formula  space group  system  functional  ⁶⁹Ga nuclear quadrupole coupling eQV_zz/h [MHz]  atomic spin population (Voronoi partitioning) [electrons]
GaN  -  phosphorus substitutional on nitrogen, charge +1, spin 1/2, about C1 symmetry, nucleus: Ga with 3 N at 1.93 Å and 1 P at 2.23 Å, 2.23 Å from the atom with the most spin  DD-PBE0 on HSE06 geometries  12.7  -0.002
beta-Ga2O3  C2/m  Co on Ga's site, charge -1, spin 3/2, on the Ga site with 6 O at a mean 2.00 Å, about Cs symmetry, nucleus: Ga with 4 O at 1.81 to 1.87 Å, 3.34 Å from the atom with the most spin, mean of 2 alike  r2SCAN on HSE06 geometries  19.0  0.003
GaInO<sub>4</sub>Zn  P2/m  tin substitutional on indium neighboring a gallium vacancy defect, Ga and Zn ordered in rows, charge -1, spin 1/2, on the In site with 6 O at a mean 2.19 Å, about C1 symmetry, nucleus: Ga with 5 O at 1.81 to 2.14 Å, 2.14 Å from the atom with the most spin  DD-PBE0 on HSE06 geometries  -20.0  -0.006